Computed values

crystal & symmetry & system & method & remark & result \\
\hline
amorphous phase of In-Ga-Zn-O with 1:3:2 cation stoichiometry & - & Ga atom (neighbours O at 1.87, 1.88, 1.90 and 1.90 Å; nearest metal Zn at 2.89 Å; 4.84 Å from the defect) at an O vacancy holding one H (charge 0; as H on metal; the missing O was bonded to 3 Ga; nearest metals Ga at 1.9 Å, Ga at 1.9 Å, Ga at 2.0 Å, Ga at 3.3 Å and Ga at 3.3 Å) & LAK on r2SCAN geometries & not checked against measurements; a learned potential made the glass; it may ionize in a larger cell; the isotropic part lacks core polarization; this form is never the stable one in HSE06 & isotropic hyperfine coupling a$_{iso}$ of gallium-69 126 MHz; ⁶⁹Ga hyperfine tensor principal component with the smallest absolute value 122 MHz; principal value of A(⁶⁹Ga) with the second-largest magnitude 123 MHz; largest-magnitude principal value of the ⁶⁹Ga hyperfine tensor 134 MHz \\
silicon-doped Hf$_{0.5}$Zr$_{0.5}$O$_2$ in the polar Pca2_1 phase, Si on 6.25% of cation sites & - & (111) film, 0% biaxial strain, Hf$_{15}$Zr$_{15}$Si$_2$O$_{64}$ SQS cell, single domain, axis 1 = long axis, axis 3 ∥ P (fluorite reference) & GGA-PBEsol & not checked against measurements & C44 74 GPa; C55 31 GPa; C66 92 GPa \\
InGaZnO$_4$ (IGZO) & No. 10 & nitrogen interstitial (N$_{\mathrm{i}}$), Ga and Zn ordered in rows, charge +1, spin 1, about Cs symmetry, nucleus: In with 5 O at 2.09 to 2.26 Å and 1 N at 2.26 Å, 2.26 Å from the atom with the most spin, mean of 2 alike & r2SCAN on HSE06 geometries & this charge is never the stable one; the isotropic part lacks core polarization & Fermi contact hyperfine parameter a of ¹¹⁵In 55.0 MHz; axial component of the ¹¹⁵In hyperfine tensor, (A∥ − a$_{iso}$)/2 12.0 MHz \\
amorphous SiO$_2$ surface bearing 4.1 OH groups per nm² & - & reaction O-SiH2(NEt2)* → O-SiH2(NHEt)* + CH2=CH2 (alkene elimination; following O-H* + SiH2(NEt2)2 → O-SiH2(NEt2)* + HNEt2; the grafted Si is bonded to one O of the surface), lateral cell area of 1.45 nm² & ωB97M-V//r2SCAN+rVV10 & not checked against measurements; one patch of a glass that a learned potential made & activation energy barrier (E$_a$) 2.26 eV; reverse barrier height with respect to the products in their adsorbed state 1.43 eV \\
a-HfO$_2$ with an OH site density of 6.7 sites/nm² & - & reaction Ru(tmm)(CO)3 → Ru(tmm)(CO)2* + CO (Ru(tmm)(CO)3 = tricarbonyl(trimethylenemethane)ruthenium) at a full inhibitor layer of acetic acid (bound by AcOH + OH* → C2H3O2* + H2O; 6.7 per nm²), 1.19 nm² periodic slab, gas held at 10 Pa & transition-state theory on optB88-vdW//r2SCAN+rVV10 & not checked against measurements; a structure isn't fully relaxed; a surface atom is drawn up, over an unknown barrier; from a constrained structure, not a true saddle; one patch of a glass that a learned potential made; other bonds change too; with estimated vibrations & log10 of the forward rate constant from the adsorbed state (s⁻¹) at 250 °C -29.9 \\
MoAl$_5$ & No. 167 & 0.2 atomic percent excess aluminum & r2SCAN + dilute-defect thermodynamics & this method missed its lab check on diffusion in compounds; uses lower magnetic states in which it wasn't relaxed & E$_a$ = E$_f$ + E$_m$ for diffusion in the ab plane mediated by Al antisite-vacancy pairs at 300 °C, effective value 4.25 eV \\
CHOH* → HCO* + H* on the Al-terminated θ-CuAl$_2$(001) surface & - & - & rev-vdW-DF2 & - & d(O–H) at the transition state for the bond being cleaved 1.36 angstrom; magnitude of the TS imaginary frequency with the slab atoms held fixed 1166 cm⁻¹; Bader charge on the adsorbate in the transition state (net) -1.92 e; zero-point energy correction to the forward activation energy -0.18 eV \\
SbBr(g) + e⁻ → Sb⁻(g) + Br(g) & - & - & PBE0-D3(BJ)//ωB97X-D3(BJ) & not checked against measurements & 0 K thermochemical threshold energy 1.66 eV \\